DFT results

Ba2IrO4 [I4/mmm] by r²SCAN => reflectivity (450 nm) 15 %, reflectivity (550 nm) 18 %, reflectivity (633 nm) 14 %, reflectivity (650 nm) 14 %
CaY₃ [P6̄m2, no. 187] by r²SCAN => reflectivity (450 nm) 59 %, reflectivity (550 nm) 53 %, reflectivity (633 nm) 55 %, reflectivity (650 nm) 55 %